LaAlO3(10-14) (R-3c) (distorted by relaxation)/W(110) (Im-3m) stack
functional: r2SCAN+rVV10
remark: this method missed its lab check
out-of-plane high-frequency dielectric constant of the film: 4.41

La2Hf2O7(110) (Fd-3m)/Pt(110) (Fm-3m) stack
functional: r2SCAN+rVV10
remark: this method missed its lab check
out-of-plane high-frequency dielectric constant of the film: 4.33

R-3m YOF(0001) on Fm-3m Cu(111)
functional: r2SCAN+rVV10
remark: this method missed its lab check
out-of-plane high-frequency dielectric constant of the film: 3.11

ZrSiO4(110) (I4_1/amd)/RuO2(100) (P4_2/mnm) stack
functional: r2SCAN+rVV10
remark: this method missed its lab check
out-of-plane high-frequency dielectric constant of the film: 3.83

BN(110) (F-43m)/1L ZrS2 stack
functional: r2SCAN+rVV10
remark: this method missed its lab check
out-of-plane high-frequency dielectric constant of the film: 4.47

LaOF(001) (P4/nmm)/HfN(100) (Fm-3m) stack
functional: r2SCAN+rVV10
remark: this method missed its lab check
out-of-plane high-frequency dielectric constant of the film: 3.15

SiO2(100) (I-42d)/1L WSe2 stack
functional: r2SCAN+rVV10
remark: this method missed its lab check
out-of-plane high-frequency dielectric constant of the film: 2.19

P42/mnm MgF2(110) on Fm-3m Au(100)
functional: r2SCAN+rVV10
remark: this method missed its lab check
out-of-plane high-frequency dielectric constant of the film: 1.96